Calculated properties

LDA on r2SCAN+rVV10 geometries run on freestanding (001)-oriented Hf0.5Zr0.5O2 thin film 4 cation layers thick, cut from the ferroelectric orthorhombic Pca2_1 phase, clean slab, polar axis along c, alternating Hf/Zr layers, in-plane lattice constants optimized, areas and face polarity labels taken from the as-cut slab (remark: not checked against measurements; the film left that phase as it relaxed, and what it became depends on the search) finished: slab energy in excess of the bulk crystal divided by the total area of both surfaces = 1.152 J m⁻², relative energy ΔE referenced to monoclinic P21/c bulk = 519.4 meV per cation, vacuum level offset ΔE_vac (positive polar face minus negative polar face) = 0.00 eV
r2SCAN on r2SCAN+rVV10 geometries run on T-phase (P42/nmc) ZrO2 (001) film with 4 layers of metal ions and vacuum on both sides, reference cell for hkl: 3.6 × 3.6 × 5.2 Å, adsorbate loading per face: 2 H2O per 26 Å² (remark: not checked against measurements; the film left that phase as it relaxed, and what it became depends on the search) finished: slab energy in excess of the bulk crystal and free H2O at 0 K, divided by the total area of both surfaces = -0.197 J m⁻², energy above the monoclinic bulk (space group P21/c), with H2O referenced to the free molecule at 0 K = 0.5 meV per cation